First-principles data

Q: What does transition-state theory on rev-vdW-DF2//r²SCAN+rVV10 (no better than guessing on published processes) give for the initial uptake of tricarbonyl(2,3-dimethylbutadiene)ruthenium with no inhibitor on bare Ru(0001) versus amorphous Si2N2O with 1.7 NH2, 3.4 OH and 3.4 NH per nm² (partial pressure of the precursor: 10 Pa) (remark: this method missed its lab check on sticking probabilities; first steps on ideal surfaces, not a film's selectivity; one patch of a glass that a learned potential made; the slab has a lower form; this approach missed its lab check on selectivity; uptake on Ru(0001) may be too high)?
A: The orders of magnitude by which uptake on Ru(0001) is faster than on Si$_{2}$N$_{2}$O at 150 °C is 18.0, the orders of magnitude by which uptake on Ru(0001) is faster than on Si$_{2}$N$_{2}$O at 250 °C is 15.6 and the orders of magnitude by which uptake on Ru(0001) is faster than on Si$_{2}$N$_{2}$O at 350 °C is 14.0.